Computed values

AlInS$_2$Se (Cc, monoclinic); r2SCAN meta-GGA; density ρ 3.63 g/cm^3; energy relative to the most stable decomposition products 50 meV atom⁻¹; E$_{coh}$ per atom 3.82 eV atom⁻¹
TlSbO3 (R-3); full matrix elements in PBEsol, on HSE06's bands; hole mobility μ$_h$ (full matrix elements) 22 cm²/(V s)
Ti-Ag compound TiAg$_2$ (P4/nmm, tetragonal); r2SCAN meta-GGA; electron–phonon coupling constant times mean square phonon energy (r2SCAN, including any spin–orbit correction) 148 meV²; logarithmic average phonon frequency ω$_{log}$ 16.4 meV
Ge$_2$MgNiO$_6$ (C2/c, monoclinic); r2SCAN+U; density ρ 4.98 g/cm^3; energy relative to the most stable decomposition products 13 meV atom⁻¹
Ge$_2$Sb$_3$Si (C2/m, monoclinic), temperature: 300; Boltzmann equation in PET-MAD, on a structure that the potential relaxed and DFT didn't; coherence fraction κ$_C$/κ$_L$ at room temperature (MLIP, BTE) 0.00 %; relative contribution of four-phonon processes to the scattering of heat-carrying modes at room temperature, from the Boltzmann transport equation with a machine-learned potential 8.0 %; MLIP-BTE mean free path Λ$_{50}$ at 50% thermal conductivity accumulation at room temperature 115.3 nm; aa component of the lattice thermal conductivity tensor at room temperature (phonon Boltzmann equation, ML interatomic potential) 2.67 W/(m K); lattice thermal conductivity along the b axis at room temperature from the Boltzmann transport equation with a machine-learning potential 21.59 W/(m K); c-axis lattice thermal conductivity at room temperature from the Boltzmann transport equation with a machine-learned potential 4.36 W/(m K)
CaMnSb2 (P4/nmm); r2SCAN meta-GGA; density ρ 5.38 g/cm^3; energy relative to the most stable decomposition products -20 meV atom⁻¹; E$_{coh}$ per atom 3.30 eV atom⁻¹; Fermi-level density of states 0.17 per eV per atom [expt.: CaMnSb2 (SrZnSb2 type, Pnma): density = 5.43 g/cm³ (single crystal, X-ray density, X-ray diffraction)]
SrTiN$_2$ (strontium titanium nitride) (P4/nmm, tetragonal); r2SCAN, of the electrons alone, at long wavelengths; optical anisotropy Δn 0.179; refractive index 2.694
Al2WO6 (P-31m); HSE06 hybrid DFT; formation enthalpy -2.6 eV atom⁻¹
low-pressure BMg$_3$N$_3$; HSE06 hybrid DFT; theoretical minimum direct energy gap 2.59 eV; density ρ 2.41 g/cm^3; energy relative to the most stable decomposition products 38 meV atom⁻¹ [expt.: density = 2.39 g/cm³ (hexagonal, Mg3BN3(I), low-pressure phase)]
In$_2$O$_5$Si (Pnnm, orthorhombic); HSE06 hybrid DFT; formation enthalpy -2.1 eV atom⁻¹
CaZr$_4$N$_5$ (calcium zirconium nitride) (I4/m, tetragonal); phonons alone in r2SCAN, at 300 K; r2SCAN electron mean free path at room temperature, including any spin-orbit correction 5.7 nm; phonon contribution to the electrical resistivity at room temperature 22.51 micro-ohm cm
CaHf$_4$N$_6$ (calcium hafnium nitride) (Cmcm, orthorhombic); HSE06 hybrid DFT; total magnetic moment per atom 0.0 μB per atom
Er$_3$AlC$_3$ (erbium aluminum carbide) (Pmma, orthorhombic); anisotropic Eliashberg theory in r2SCAN; r2SCAN superconducting critical temperature from the anisotropic Eliashberg equations 0.1 K
As$_4$BeHgSi$_2$ (I$\bar{4}$, tetragonal), temperature: 300; Boltzmann equation in PET-MAD, on a structure that the potential relaxed and DFT didn't; directionally averaged lattice contribution to the thermal conductivity at room temperature (MLFF + BTE) 11.41 W/(m K); maximum directional lattice thermal conductivity κ$_{lat}$ at room temperature (BTE with MLIP force constants) 12.05 W/(m K); phonon thermal conductivity κ$_{ph}$ in the direction where it is lowest, from the Boltzmann equation with an ML potential at room temperature 10.14 W/(m K); κ$_L$,max/κ$_L$,min at room temperature (MLIP, BTE) 1.19; average lattice thermal conductivity without isotope scattering at room temperature from the Boltzmann transport equation with a machine-learned interatomic potential 11.49 W/(m K); mean ratio of phonon linewidth to phonon frequency at room temperature from the Boltzmann equation with MLIP force constants 0.60 %
AgCdGaTe3 (Cc), (111) surface; r2SCAN+rVV10; γ$_{surf}$ 0.5 J/m2
Rb$_2$SrSnTe$_4$ (rubidium strontium tin telluride) (I$\bar{4}$2m, tetragonal); r2SCAN meta-GGA; shear elastic modulus 5 GPa; Young's modulus E 13 GPa
La2NiTiO6 (P21/c), temperature: 300; HSE06 hybrid DFT; HSE06-BTE ratio of four-phonon to total scattering for heat-conducting modes at room temperature 5.1 %; phonon mean-free-path at a normalised accumulated thermal conductivity of 0.5 at room temperature (Peierls–Boltzmann equation, HSE06) 69.7 nm
Li2BaMnV2O8 (P-3); r2SCAN+U; phonon mean free path at 50% cumulative lattice thermal conductivity at room temperature (BTE, r2SCAN+U) 22.8 nm; 4-phonon to total scattering rate ratio τ$_{4ph}$⁻¹/τ$_{tot}$⁻¹ for heat-carrying modes (phonon BTE, r2SCAN+U, 300 K) 8.0 %
Mg$_3$CdTe$_4$ (magnesium cadmium telluride) (P$\bar{4}$3m, cubic), temperature: 300; r2SCAN+rVV10; highest principal lattice thermal conductivity (LTC) at room temperature from an r2SCAN phonon BTE calculation 6.62 W/(m K); κ$_L$ (avg., isotopically pure, 300 K, r2SCAN-BTE) 6.79 W/(m K); four-phonon scattering rate of heat-carrying phonons normalized to their total rate at room temperature (Boltzmann equation, r2SCAN functional) 19.3 %; phonon MFP at 50% of cumulative κ$_L$ at room temperature from the Boltzmann transport equation with r2SCAN 122.1 nm; lattice thermal conductivity along the a axis at room temperature from the Boltzmann transport equation with r2SCAN 6.62 W/(m K); lattice contribution to the thermal conductivity along b at room temperature (Boltzmann transport, r2SCAN meta-GGA) 6.62 W/(m K)
Pr-Au-Sn compound PrAuSn (P6$_3$mc, hexagonal); r2SCAN meta-GGA; formation enthalpy -0.9 eV atom⁻¹
Na5Co3F12 (P-1); r2SCAN+U; formation enthalpy -2.7 eV atom⁻¹
Co$_2$Mn$_3$O$_8$ (cobalt manganese oxide) (Pmn2$_1$, orthorhombic); r2SCAN meta-GGA; lowest optical phonon frequency ω$_{opt}$(Γ) 71 1/cm
LuZnGaO$_4$ (lutetium zinc gallium oxide) (R3m, rhombohedral); r2SCAN0 (remark: without LO-TO splitting); ω$_{max}$(Γ) 701 1/cm
Ag$_3$Bi$_7$S$_{12}$ (silver bismuth sulfide) (C2/m, monoclinic); r2SCAN+rVV10; total magnetic moment per atom 0.0 μB per atom